First-principles data

When ordered Sc<sub>0.5</sub>Al<sub>0.5</sub>N [P-4m2] is calculated with DD-RSH-CAM, the calculated smallest valence-to-conduction band gap at the same k-point is 4.814 eV.